DFT results

the aqueous cleavage of the Al-N bond of Al(OH)2(H2O)-NHAl(OH)2(H2O) (a cluster model of AlN) by NH3, 3 further explicit waters, etchant at 1 mol/L, a path on which the metal first binds the new group | ωB97M-V/C-PCM//B3LYP-D4 (remark: this method missed its lab check; includes the metal's uptake of water; the metal may hold too few waters; forms with a further bridge, which can be much lower, were left out) | G_rel of the intermediate after coordination of a new non-water ligand to the metal and before bond cleavage (25 °C, reference: separated reactants) -21.2 kJ mol⁻¹ | G(TS2) − G(separated reactants) for the Al–N bond-breaking step at 25 °C 26.2 kJ mol⁻¹ | G(product complex) − G(separated reactants) at 25 °C -64.8 kJ mol⁻¹
Hf–N bond cleavage in Hf(OH)3-NHHf(OH)3 (a cluster model of an oxidized hafnium nitride surface) by HF in aqueous solution, explicit solvation by 3 further H2O, 1 mol dm⁻³ etchant, mechanism in which the metal first coordinates the new ligand | ωB97M-V/C-PCM//B3LYP-D4 (remark: this method missed its lab check; includes the metal's uptake of water; the metal may hold too few waters; forms with a further bridge, which can be much lower, were left out) | G_rel of the intermediate after coordination of a new non-water ligand to the metal and before bond cleavage (25 °C, reference: separated reactants) -265.1 kJ mol⁻¹
cleavage of the Sn–O bond by HF in water for the Sn(OH)2F-OSn(OH)3 cluster model of SnO2, explicit solvation by 3 further H2O, 1 mol dm⁻³ etchant, mechanism in which the metal first coordinates the new ligand | r2SCAN-D4/SMD//B3LYP-D4 (remark: this method missed its lab check; includes the metal's uptake of water; the metal may hold too few waters; forms with a further bridge, which can be much lower, were left out) | G_rel of the intermediate after coordination of a new non-water ligand to the metal and before bond cleavage (25 °C, reference: separated reactants) -142.0 kJ mol⁻¹ | ΔG‡ of the second TS (Sn–O scission with H transfer, 25 °C) measured from the separated reactants -86.1 kJ mol⁻¹
aqueous Ge-H scission on germanium (GeH(GeH3)F-H cluster) with F⁻ as the etching species, associative pathway, 3 additional explicit waters, etchant concentration 1 mol/L | ωB97M-V/C-PCM//B3LYP-D4 (remark: this method missed its lab check) | Gibbs free energy of the intermediate (adduct) relative to the separated reactants at 25 °C 9.4 kJ mol⁻¹ | G(product complex) − G(separated reactants) at 25 °C -12.5 kJ mol⁻¹
cleavage of the Y–O bond by HCl in water for the Y(OH)2(H2O)-OY(OH)2(H2O) cluster model of Y2O3, with 3 extra waters treated explicitly, 1 mol L⁻¹ preassembled etchant, metal first coordinates the incoming group | LC-ωPBE-D3(BJ)/SMD//B3LYP-D4 (remark: this method missed its lab check; includes the metal's uptake of water; the metal may hold too few waters; forms with a further bridge, which can be much lower, were left out) | G_rel of the intermediate after coordination of a new non-water ligand to the metal and before bond cleavage (25 °C, reference: separated reactants) -135.6 kJ mol⁻¹ | G(product complex) − G(separated reactants) at 25 °C -108.6 kJ mol⁻¹
Si(OSiH3)2(CH3)–OSiH3 + H2F3⁻(aq) (Si–O cleavage, low-k SiCOH cluster model), associative pathway, 3 additional explicit waters, etchant concentration 1 mol/L | ωB97M-V/C-PCM//B3LYP-D4 (remark: this method missed its lab check) | Gibbs free energy of the intermediate (adduct) relative to the separated reactants at 25 °C 63.1 kJ mol⁻¹
aqueous cleavage of the Si-O bond of Si(OH)2-O in the ring Si(OH)2O(Si(OH)2O)2 (a cluster model of strained SiO2) by HF2⁻, associative pathway, 3 additional explicit waters, etchant concentration 1 mol/L | PBE0-D3(BJ)/SMD//B3LYP-D4 (remark: this method missed its lab check) | Gibbs free energy of the intermediate (adduct) relative to the separated reactants at 25 °C 13.2 kJ mol⁻¹
the aqueous oxidation of the Si-Si bond of SiH(SiH3)F-SiH3 (a cluster model of silicon) by H2O2 with HF, 3 further explicit waters, etchant at 1 mol/L, its parts already together, multistep oxidation | ωB97M-V/SMD//B3LYP-D4 (remark: this method missed its lab check) | Gibbs free energy of the intermediate (adduct) relative to the separated reactants at 25 °C 42.4 kJ mol⁻¹ | Gibbs energy of the second transition state relative to the separated reactants, 2 Si-O bonds form, Si-Si breaks and O-O breaks, 25 °C 81.2 kJ mol⁻¹ | G(product complex) − G(separated reactants) at 25 °C -514.9 kJ mol⁻¹